Relaxed structures from a DFT study of Nb on Si's site at the Si core of the 90° Shockley partial in SiC (F-43m)

They can include metastable forms and reference structures, such as a clean host or a free molecule. Learned potentials proposed many of the starting structures, and made any amorphous part.

The defect in the dipole's cell (C288NbSi287, charge -1, net moment 2 μB), relaxed in r2SCAN:
576
Lattice="15.0888 -15.1411 0.0158 16.9147 15.1411 -0.0209 0 0 12.3218" pbc="T T T"
C 12.053 -10.419 0.011
Si 13.834 -9.779 0.01
C 8.446 -7.88 0.019
C 13.824 -7.886 0.007
Si 15.608 -7.253 0.006
C 15.649 -5.364 0.006
C 20.927 -5.379 0.005
Si 22.699 -4.785 0.022
Si 6.6 -4.68 0.016
Si 17.434 -4.73 0.003
C 22.754 -2.9 0.024
C 27.842 -2.92 0.008
C 6.39 -2.793 0.034
C 12.228 -2.831 0.003
C 17.546 -2.843 0.001
Si 2.858 -2.191 0.016
Si 14.054 -2.202 0.004
C 2.6 -0.302 0.031
C 14.303 -0.316 0.003
Si 0.799 0.323 0.004
Si 5.979 0.425 0.001
C 16.282 2.212 -0.002
C 27.264 2.156 0.006
Si 18.081 2.844 -0.005
Si 29.039 2.828 -0.006
Si 12.82 2.886 -0.003
C 18.155 4.736 0.001
C 23.549 4.685 0.03
C 12.864 4.756 0.004
Si 25.351 5.333 0.006
Si 14.628 5.371 0.002
Si 19.951 5.357 0.006
C 9.338 7.239 -0.004
C 14.634 7.251 0.006
C 19.967 7.256 0.004
Si 11.103 7.847 0.019
Si 16.399 7.885 0
Si 21.756 7.891 0.01
C 11.08 9.711 0.047
C 16.359 9.773 -0.003
C 21.728 9.792 0.001
Si 12.825 10.352 0.006
Si 18.123 10.409 -0.005
C 18.018 12.299 -0.013
Si 14.465 12.906 -0.017
Si 10.908 0.465 0.125
Si 23.541 2.759 0.066
Si 24.522 -2.325 0.171
C 25.055 -0.5 0.607
Si 8.787 0.475 1.146
C 26.588 -0.496 1.317
C 13.047 -12.938 1.547
C 14.735 -10.407 1.549
C 20.022 -10.352 1.533
Si 16.502 -9.768 1.547
C 11.133 -7.895 1.55
C 16.49 -7.883 1.545
C 21.774 -7.88 1.537
Si 12.932 -7.257 1.549
Si 23.545 -7.295 1.549
Si 18.259 -7.245 1.544
C 18.293 -5.366 1.543
Si 9.405 -4.705 1.535
Si 14.779 -4.729 1.547
Si 20.067 -4.749 1.545
C 20.153 -2.867 1.539
Si 16.705 -2.203 1.54
C 22.173 -0.38 1.49
C 16.943 -0.316 1.526
Si 18.764 0.314 1.498
Si 30.166 0.311 1.512
C 3.246 2.237 1.534
C 13.648 2.216 1.54
C 18.963 2.202 1.528
C 8.447 2.312 1.464
Si 15.427 2.847 1.539
Si 20.794 2.807 1.534
Si 4.964 2.924 1.519
Si 10.197 2.935 1.521
C 15.496 4.735 1.542
C 20.848 4.713 1.544
C 26.243 4.665 1.54
C 10.218 4.787 1.535
Si 6.693 5.404 1.506
Si 11.988 5.374 1.543
Si 17.275 5.367 1.541
C 17.29 7.259 1.542
Si 13.746 7.868 1.547
Si 19.07 7.892 1.542
C 13.711 9.746 1.549
C 19.036 9.789 1.538
Si 15.459 10.393 1.538
Si 20.815 10.437 1.541
C 15.364 12.279 1.526
Si 17.1 12.93 1.527
C 16.878 14.822 1.52
Si 14.807 -12.295 1.551
Si 11.131 -9.807 1.553
Si 7.547 -7.229 1.561
C 12.975 -5.359 1.551
C 23.542 -5.447 1.558
C 7.559 -5.293 1.55
Si 25.29 -4.841 1.625
C 3.787 -2.807 1.575
C 9.548 -2.823 1.574
C 14.896 -2.839 1.55
Si 21.925 -2.27 1.553
Si 26.963 -2.332 1.555
Si 11.389 -2.176 1.553
Si 5.561 -2.127 1.585
C 11.756 -0.308 1.589
C 5.309 -0.237 1.608
Si 13.504 0.323 1.559
Si 3.46 0.353 1.566
Si 26.265 2.728 1.553
Si 22.654 5.332 1.569
C 11.987 7.238 1.556
C 22.668 7.255 1.551
C 25.262 -2.997 1.715
C 24.382 2.108 1.657
Si 23.919 0.234 1.869
C 9.089 -0.285 2.893
Si 8.637 -2.117 3.042
C 29.272 -0.338 3.012
Si 21.34 0.271 3.019
Si 27.397 0.263 2.964
Si 7.576 2.946 3.009
C 7.576 4.802 3.039
C 15.706 -12.925 3.09
Si 17.455 -12.281 3.093
C 12.049 -10.427 3.09
C 17.39 -10.399 3.087
Si 13.832 -9.784 3.088
Si 19.143 -9.752 3.082
C 8.444 -7.886 3.099
C 13.825 -7.891 3.087
C 19.128 -7.882 3.083
Si 15.608 -7.255 3.085
Si 20.893 -7.271 3.079
Si 10.245 -7.249 3.096
C 15.651 -5.368 3.085
C 20.904 -5.414 3.084
C 10.277 -5.34 3.096
Si 22.669 -4.845 3.091
Si 12.097 -4.715 3.096
Si 17.434 -4.731 3.083
Si 6.656 -4.632 3.094
C 22.677 -3.019 3.089
C 27.844 -2.906 3.103
C 12.21 -2.817 3.116
C 17.544 -2.846 3.08
C 6.646 -2.663 3.09
Si 2.846 -2.195 3.099
Si 14.05 -2.197 3.099
Si 19.329 -2.22 3.077
C 2.609 -0.303 3.09
C 14.305 -0.313 3.111
C 19.55 -0.332 3.056
Si 0.812 0.324 3.073
Si 10.865 0.343 3.087
Si 16.109 0.322 3.085
C 11.014 2.233 3.058
C 16.288 2.212 3.077
C 21.659 2.159 3.097
C 27.239 2.162 3.066
C 5.815 2.361 3.064
Si 12.79 2.849 3.074
Si 18.088 2.842 3.073
Si 29.028 2.817 3.061
C 12.846 4.731 3.082
C 18.16 4.737 3.078
C 23.545 4.683 3.13
Si 25.351 5.328 3.088
Si 9.341 5.394 3.07
Si 14.619 5.359 3.081
Si 19.957 5.36 3.083
C 9.337 7.249 3.081
C 14.628 7.242 3.085
C 19.977 7.267 3.081
Si 11.106 7.843 3.101
Si 16.395 7.88 3.082
Si 21.772 7.909 3.086
C 11.089 9.696 3.129
C 16.356 9.769 3.078
C 21.763 9.834 3.077
Si 12.824 10.355 3.095
Si 18.12 10.407 3.077
C 18.01 12.296 3.072
Si 14.459 12.915 3.058
Si 6.003 0.51 3.208
Si 23.53 2.759 3.186
Si 24.357 -2.348 3.267
C 23.846 -0.514 3.731
Si 8.1 0.507 4.245
C 22.307 -0.5 4.404
C 26.731 -0.383 4.549
C 8.434 2.319 4.545
C 13.032 -12.942 4.623
Si 14.801 -12.301 4.628
C 14.731 -10.412 4.629
C 20.024 -10.359 4.629
Si 11.15 -9.788 4.633
Si 16.499 -9.772 4.627
C 11.146 -7.888 4.631
C 16.488 -7.887 4.626
C 21.776 -7.879 4.619
Si 12.939 -7.255 4.628
Si 23.545 -7.285 4.636
Si 7.546 -7.23 4.638
Si 18.256 -7.249 4.622
C 12.983 -5.362 4.628
C 18.289 -5.373 4.623
C 23.543 -5.43 4.644
C 7.553 -5.299 4.636
Si 20.061 -4.763 4.622
Si 9.375 -4.674 4.631
Si 14.785 -4.732 4.627
C 20.14 -2.89 4.62
C 3.803 -2.827 4.627
C 14.906 -2.845 4.629
C 9.414 -2.744 4.641
Si 21.908 -2.327 4.611
Si 26.956 -2.275 4.633
Si 16.71 -2.203 4.622
Si 5.576 -2.141 4.631
C 16.945 -0.318 4.621
Si 3.411 0.338 4.645
Si 13.442 0.336 4.644
Si 18.745 0.317 4.603
Si 30.145 0.307 4.571
C 3.248 2.233 4.62
C 13.638 2.219 4.619
C 18.951 2.208 4.617
Si 15.425 2.844 4.616
Si 20.775 2.822 4.621
Si 26.334 2.806 4.639
Si 4.973 2.914 4.617
Si 10.193 2.895 4.595
C 15.494 4.734 4.621
C 20.841 4.723 4.628
C 26.278 4.709 4.624
C 10.213 4.763 4.607
Si 6.695 5.401 4.591
Si 11.983 5.365 4.625
Si 17.276 5.365 4.619
C 11.986 7.232 4.638
C 17.29 7.257 4.621
C 22.665 7.263 4.632
Si 13.746 7.863 4.627
Si 19.07 7.888 4.621
C 13.714 9.739 4.628
C 19.036 9.783 4.615
Si 15.459 10.394 4.617
Si 20.816 10.425 4.616
C 15.361 12.284 4.605
Si 17.1 12.931 4.606
C 16.878 14.823 4.585
Si 25.299 -4.829 4.684
C 25.276 -2.977 4.74
Si 11.315 -2.161 4.656
C 5.156 -0.278 4.676
C 11.578 -0.274 4.691
C 24.554 2.141 4.742
Si 22.647 5.344 4.65
Si 24.985 0.259 4.954
C 7.819 -0.284 5.96
Si 21.514 0.262 6.049
Si 8.327 -2.14 6.098
C 19.64 -0.335 6.102
C 29.354 -0.342 6.126
Si 27.562 0.262 6.082
C 21.69 2.161 6.138
C 5.868 2.26 6.142
Si 7.584 2.934 6.097
C 7.575 4.79 6.125
Si 9.342 5.384 6.146
C 18.026 12.299 6.148
Si 14.463 12.905 6.145
C 15.702 -12.927 6.169
Si 17.451 -12.282 6.17
C 12.054 -10.423 6.173
C 17.39 -10.395 6.167
Si 13.835 -9.781 6.171
Si 19.142 -9.737 6.16
C 8.444 -7.88 6.18
C 13.827 -7.89 6.169
C 19.134 -7.865 6.162
Si 15.609 -7.254 6.167
Si 20.904 -7.251 6.159
Si 10.246 -7.246 6.168
C 15.653 -5.367 6.166
C 20.927 -5.379 6.166
C 10.281 -5.335 6.156
Si 22.699 -4.786 6.182
Si 6.604 -4.692 6.176
Si 12.101 -4.721 6.164
Si 17.437 -4.73 6.164
C 22.754 -2.9 6.185
C 27.84 -2.92 6.169
C 6.526 -2.8 6.173
C 12.212 -2.83 6.162
C 17.551 -2.843 6.161
Si 2.871 -2.193 6.175
Si 14.049 -2.201 6.163
Si 19.343 -2.217 6.152
C 2.605 -0.306 6.189
C 14.3 -0.316 6.163
Si 0.801 0.322 6.163
Si 16.099 0.323 6.151
Si 6.044 0.364 6.173
C 16.281 2.213 6.158
C 27.263 2.156 6.167
C 11.07 2.341 6.152
Si 18.081 2.844 6.155
Si 23.541 2.759 6.227
Si 29.039 2.826 6.155
Si 12.825 2.893 6.159
C 18.155 4.736 6.162
C 23.549 4.685 6.191
C 12.866 4.761 6.165
Si 25.351 5.333 6.167
Si 14.63 5.374 6.163
Si 19.951 5.358 6.166
C 9.338 7.239 6.157
C 14.636 7.253 6.167
C 19.968 7.257 6.164
Si 11.103 7.848 6.18
Si 16.4 7.887 6.161
Si 21.757 7.892 6.17
C 11.08 9.711 6.208
C 16.362 9.774 6.158
C 21.732 9.794 6.16
Si 12.825 10.352 6.167
Si 18.126 10.41 6.156
Si 24.522 -2.325 6.332
Si 10.916 0.492 6.296
C 25.055 -0.501 6.768
Si 8.814 0.504 7.322
C 26.588 -0.496 7.478
C 9.422 -2.735 7.601
C 8.445 2.319 7.622
C 13.047 -12.939 7.708
Si 14.808 -12.296 7.71
C 14.735 -10.408 7.709
C 20.024 -10.36 7.687
Si 11.132 -9.809 7.713
Si 16.502 -9.769 7.707
C 11.136 -7.897 7.707
C 16.491 -7.884 7.706
C 21.773 -7.878 7.696
Si 12.934 -7.259 7.708
Si 23.544 -7.294 7.71
Si 7.547 -7.227 7.724
Si 18.26 -7.245 7.703
C 12.979 -5.361 7.705
C 18.295 -5.366 7.704
C 23.541 -5.446 7.719
C 7.554 -5.292 7.713
Si 9.378 -4.666 7.672
Si 14.782 -4.731 7.705
Si 20.067 -4.749 7.706
C 20.154 -2.866 7.7
C 3.821 -2.809 7.721
C 14.903 -2.841 7.702
Si 21.926 -2.27 7.715
Si 26.962 -2.332 7.716
Si 11.361 -2.156 7.686
Si 16.709 -2.203 7.697
Si 5.611 -2.139 7.736
C 22.173 -0.38 7.651
C 11.761 -0.301 7.749
C 16.945 -0.316 7.685
Si 3.467 0.346 7.719
Si 13.508 0.325 7.72
Si 18.765 0.314 7.658
Si 30.166 0.31 7.672
C 3.252 2.233 7.691
C 13.65 2.218 7.701
C 18.964 2.203 7.689
Si 26.265 2.728 7.714
Si 15.429 2.848 7.701
Si 20.795 2.808 7.695
Si 4.972 2.912 7.671
Si 10.199 2.943 7.684
C 15.497 4.737 7.703
C 20.848 4.714 7.705
C 26.243 4.666 7.701
C 10.218 4.792 7.698
Si 22.654 5.333 7.73
Si 6.692 5.407 7.664
Si 11.989 5.376 7.705
Si 17.276 5.368 7.702
C 11.988 7.24 7.717
C 17.291 7.261 7.703
C 22.669 7.257 7.713
Si 13.747 7.869 7.708
Si 19.072 7.893 7.703
C 13.712 9.747 7.71
C 19.041 9.79 7.699
Si 15.46 10.393 7.698
Si 20.822 10.435 7.7
C 15.364 12.279 7.685
Si 17.101 12.93 7.684
C 16.877 14.821 7.677
Si 25.29 -4.84 7.786
C 5.318 -0.253 7.763
C 24.382 2.109 7.818
C 25.262 -2.997 7.876
Si 23.919 0.234 8.03
C 9.093 -0.269 9.056
Si 27.397 0.263 9.125
C 15.706 -12.926 9.248
Si 17.454 -12.281 9.249
C 17.39 -10.398 9.245
Si 13.832 -9.784 9.248
Si 19.143 -9.751 9.237
C 13.825 -7.891 9.247
C 19.129 -7.882 9.241
Si 15.608 -7.255 9.245
Si 20.893 -7.27 9.24
Si 10.245 -7.242 9.241
C 15.651 -5.367 9.245
C 20.904 -5.414 9.245
C 10.276 -5.326 9.221
Si 12.1 -4.711 9.243
Si 17.435 -4.731 9.243
C 12.219 -2.815 9.237
C 17.544 -2.846 9.24
Si 2.852 -2.194 9.248
Si 14.056 -2.196 9.241
Si 19.329 -2.22 9.238
Si 8.634 -2.101 9.172
C 2.605 -0.303 9.241
C 19.55 -0.332 9.217
C 29.272 -0.338 9.172
Si 0.81 0.324 9.228
Si 16.113 0.323 9.245
Si 21.341 0.272 9.18
C 11.016 2.236 9.219
C 16.29 2.213 9.238
C 27.239 2.162 9.226
C 5.808 2.368 9.225
Si 18.089 2.843 9.234
Si 29.028 2.817 9.222
Si 12.792 2.851 9.237
Si 7.568 2.959 9.165
C 12.847 4.733 9.244
C 18.161 4.738 9.24
C 7.573 4.81 9.198
Si 25.351 5.33 9.249
Si 9.34 5.398 9.233
Si 14.62 5.36 9.243
Si 19.958 5.361 9.245
C 14.629 7.243 9.246
C 9.337 7.251 9.242
C 19.978 7.269 9.243
Si 16.396 7.881 9.243
Si 21.774 7.911 9.249
C 16.357 9.769 9.239
C 21.765 9.836 9.241
Si 18.121 10.407 9.236
C 18.014 12.296 9.224
Si 14.46 12.915 9.217
C 12.05 -10.427 9.25
C 8.445 -7.882 9.26
Si 22.669 -4.845 9.253
Si 6.658 -4.628 9.262
C 22.677 -3.019 9.251
C 27.845 -2.906 9.264
C 6.652 -2.659 9.27
C 14.312 -0.312 9.268
Si 10.874 0.346 9.252
C 21.659 2.16 9.258
Si 23.53 2.76 9.347
C 23.546 4.685 9.291
Si 11.106 7.844 9.263
C 11.089 9.697 9.29
Si 12.825 10.355 9.256
Si 24.356 -2.348 9.429
Si 5.985 0.513 9.357
C 23.846 -0.514 9.892
Si 8.067 0.541 10.37
C 22.307 -0.5 10.565
C 9.548 -2.778 10.678
C 26.731 -0.382 10.71
Si 30.146 0.308 10.732
C 8.429 2.339 10.695
C 16.88 14.824 10.744
C 13.032 -12.941 10.784
Si 14.801 -12.3 10.788
C 14.731 -10.411 10.789
C 20.02 -10.348 10.786
Si 11.149 -9.785 10.791
Si 16.499 -9.771 10.787
C 11.144 -7.882 10.784
C 16.487 -7.886 10.786
C 21.775 -7.877 10.781
Si 12.938 -7.252 10.786
Si 23.545 -7.284 10.798
Si 7.548 -7.225 10.801
Si 18.256 -7.249 10.783
C 12.981 -5.358 10.782
C 18.288 -5.372 10.784
C 23.544 -5.429 10.806
C 7.561 -5.286 10.798
Si 20.06 -4.763 10.783
Si 25.299 -4.828 10.845
Si 9.397 -4.68 10.772
Si 14.783 -4.73 10.785
C 20.139 -2.89 10.782
C 3.78 -2.825 10.78
C 14.903 -2.843 10.783
Si 21.907 -2.326 10.773
Si 26.957 -2.274 10.794
Si 11.37 -2.165 10.787
Si 16.708 -2.202 10.781
Si 5.541 -2.129 10.796
C 5.131 -0.264 10.826
C 11.601 -0.277 10.843
C 16.947 -0.317 10.782
Si 3.393 0.344 10.799
Si 13.452 0.337 10.803
Si 18.745 0.318 10.764
C 3.238 2.237 10.779
C 13.641 2.22 10.78
C 18.952 2.208 10.778
Si 15.426 2.845 10.778
Si 20.776 2.823 10.782
Si 26.335 2.807 10.799
Si 4.958 2.93 10.774
Si 10.191 2.897 10.755
C 15.495 4.734 10.782
C 20.842 4.724 10.789
C 26.278 4.71 10.784
C 10.214 4.764 10.769
Si 22.648 5.345 10.812
Si 6.694 5.404 10.753
Si 11.983 5.365 10.786
Si 17.276 5.365 10.78
C 11.986 7.232 10.799
C 17.289 7.257 10.782
C 22.667 7.265 10.794
Si 13.746 7.863 10.788
Si 19.07 7.888 10.783
C 13.714 9.739 10.789
C 19.034 9.782 10.777
Si 15.459 10.394 10.777
Si 20.812 10.428 10.778
C 15.363 12.284 10.764
Si 17.101 12.932 10.763
C 25.277 -2.976 10.901
C 24.555 2.142 10.903
Si 24.986 0.259 11.116
C 7.708 -0.132 12.087
Si 21.513 0.262 12.21
Si 27.563 0.262 12.243
C 15.699 -12.926 12.331
Si 17.447 -12.279 12.332
C 17.389 -10.393 12.328
Si 19.141 -9.734 12.323
C 19.134 -7.863 12.324
Si 20.904 -7.251 12.322
Si 10.249 -7.248 12.326
C 10.289 -5.344 12.313
Si 12.106 -4.72 12.324
Si 19.34 -2.217 12.314
Nb 8.384 -2.098 12.28
C 19.639 -0.335 12.263
C 29.356 -0.341 12.288
Si 16.099 0.323 12.313
C 21.69 2.161 12.299
C 5.837 2.3 12.303
C 11.063 2.324 12.31
Si 7.577 2.929 12.261
C 7.573 4.789 12.287
Si 9.341 5.382 12.307
